Calculated properties

Within WC, SrCaN (space group P2/m) (1 + 1 superlattice) is found to have a DOS within ~0.4 eV of E_F of 0.321 states/eV per atom. Within DFT-PBE, Co2NiIrAl4 (space group P4/mmm) (1 + 1 superlattice) is found to have a DOS within ~0.4 eV of E_F of 0.480 states/eV per atom and an electron spin polarization in an energy window around E_F of 2.46 %. TaNb2C3 (space group Cm) was studied in DFT-PBE, where its DOS within ~0.4 eV of E_F equals 0.757 states/eV per atom. trigonal Re1 S2 Se1 Te1 Ti1 (space group P3m1) ((1,1) superlattice) was studied in DFT (LDA), where its DOS within ~0.4 eV of E_F equals 0.789 states/eV per atom. AgCu3Ni2Al2 (space group Pmm2) was studied in DFT-PBEsol, where its DOS within ~0.4 eV of E_F equals 0.462 states/eV per atom. Within DFT-PBEsol, TaPbS2 (space group P63/mmc) (remark: doubtful) is found to have a DOS within ~0.4 eV of E_F of 0.332 states/eV per atom. Within rVV10, HfZrV2Si2Ge2 (space group Pmm2) (2 + 2 superlattice) is found to have a DOS within ~0.4 eV of E_F of 0.794 states/eV per atom. monoclinic Nb1 S2 Se2 W1 (space group Pm) ((2,2) superlattice) was studied in DFT (LDA), where its DOS within ~0.4 eV of E_F equals 0.358 states/eV per atom. Within DFT-r2SCAN, orthorhombic ordered PdGe0.5Si0.5 (space group Pmc2_1) is found to have a DOS within ~0.4 eV of E_F of 0.261 states/eV per atom. monoclinic Al1 S2 Se2 V1 (space group P2/m) ((2,2) superlattice) was studied in PBE+D3(BJ), where its DOS within ~0.4 eV of E_F equals 0.462 states/eV per atom, its electron spin polarization in an energy window around E_F equals 25.52 % and its maximum spin magnetic moment on a single atom equals 0.417 Bohr magnetons. Within PBE+D3(BJ), trigonal ordered Hf0.5Zr0.5S0.5Se0.5Te (space group P3m1) ((1,1) superlattice) is found to have a DOS within ~0.4 eV of E_F of 0.237 states/eV per atom. PtAu (space group P4/mmm) (1 + 1 superlattice) was studied in rSCAN (remark: doubtful), where its DOS within ~0.4 eV of E_F equals 0.720 states/eV per atom. hexagonal Mn1 Ni1 O6 Y2 (space group P-6m2) ((1,1) superlattice) was studied in DFT (LDA) (remark: doubtful: the k-mesh, or the interpolation on it, may be too coarse), where its DOS within ~0.4 eV of E_F equals 0.273 states/eV per atom and its electron spin polarization in an energy window around E_F equals 18.08 %. Within DFT-PBEsol, orthorhombic La6 Lu1 Sc1 (space group Pmm2) ((1,1) superlattice) is found to have a DOS within ~0.4 eV of E_F of 1.626 states/eV per atom. AuCuPd (space group P2/c) (2 + 2 superlattice) was studied in DFT-PBE, where its DOS within ~0.4 eV of E_F equals 0.385 states/eV per atom. Within DFT-PBEsol, trigonal Al1 As1 N1 Sb1 (space group P3m1) (remark: doubtful) is found to have a DOS within ~0.4 eV of E_F of 0.130 states/eV per atom.